Computed values

| Formula | Symmetry | System | Functional | Longest O–X distance (X = first-shell neighbor) [angstrom] | (001) out-of-plane strain [%] |
|---|---|---|---|---|---|
| indium orthoniobate | Pnc2 | biaxial ε_∥ = +2.4%, (001) plane | r2SCAN | 2.200 | -2.378 |